Q: What does r2SCAN+rVV10 give for a free-standing (-111) film of 6 cation layers cut from monoclinic (P21/c) ZrO2 (bare, doped with 2 Dy for Zr and 1 O vacancy per 44 Å² cell, dopants in the second cation layer) (remark: not checked against measurements; includes a move of the O vacancy to the surface)?
A: The solution energy per dysprosium atom from bixbyite Dy$_2$O$_3$, releasing monoclinic ZrO$_2$ is 0.130 eV per Dy and the doping-induced change in the vacuum level difference (dopant-side surface minus opposite surface) is -0.40 eV.